Simulation summary

| Compound | Symmetry | Functional | Result | observed |
|---|---|---|---|---|
| Al12BaO19 | P63mc, No. 186 | r²SCAN | volumetric mass density 4.24 g/cm³; energy relative to competing phases 11 meV atom⁻¹; crystal binding energy relative to isolated atoms 6.41 eV atom⁻¹ | Al12BaO19 (P63/mmc): density = 3.64 g/cm³ (293 K) |
| Sc3MgO | Pm-3m | isotropic Eliashberg theory in r2SCAN | isotropic Eliashberg Tc 0.0 K | - |